According to r²SCAN on r²SCAN+rVV10 geometries, a surface Hf atom (bonded to 6 O, and to Cl of the adsorbate; 1.1 Å below the adsorbate-free surface's top heavy atom) beside intact adsorbed BCl3 on bare, unpassivated (001) surface of the monoclinic polymorph of HfO2 (areal coverage of 0.95 per square nanometer) (remark: the surface is metastable, as it has a lower form; at best metastable, as a reacted form is lower; a bond of the surface opens) has a Bader charge of Hf (ground state) of 2.59 e and a Bader charge of Hf (with the core hole, counting its charge) of 2.72 e.